Simulation summary

| formula | space group | system | method | result |
|---|---|---|---|---|
| Bi₂Y₂Ba₂S | I4/mmm, #139 | - | PET-OMat-S (machine-learned potential) | bulk modulus 37 GPa |
| Hf2TiS4Se2 | C2/m | sheet, 1 layer | LDA | ionization energy 5.84 eV |
| MoTiN | I4₁md, #109 | (110) face, 4.4-Å-thick slab | PBEsol | surface energy 2.98 J/m2 |
| NbTaN₂ | P-3m1, #164 | - | r²SCAN | lattice constant a 2.920 Å; lattice constant c 5.868 Å |
| Zr3TiS8 | - | neutral Zr vacancy in a sheet, 36-atom cell | PBEsol | ionization energy 6.33 eV |
| GaInCu₂Pd₂Hf₂ | P-4m2, #115 | neutral hafnium on the copper site, 32-atom simulation cell | r2SCAN+SOC | density of states within about 0.4 eV of the Fermi level 0.378 states/eV per atom |
| Pd₄PtNb | Cmmm, #65 | neutral missing niobium atom, 36-atom cell, μ_i = μ_i(pure element) | r²SCAN | defect formation energy 2.64 eV |
| Ba3Ga2Si2 | C2/m | Ge substituting for Si, 1 in 10 | PET-OMat-S (machine-learned potential) | substitution energy -0.40 eV |